{"compound": "Y2PdInSn4", "space_group": "P4/mmm", "method": "TPSS", "density of electronic states g(E) within roughly 0.2 eV on either side of the Fermi level [states/eV per atom]": 0.474}
{"compound": "ordered Sn0.1Si0.9", "space_group": "Imm2, no. 44", "method": "PBE0@PBE", "remark": "doubtful: the step to a band edge, which was taken from another method's bands, may not hold here", "calculated bandgap [eV]": 1.34}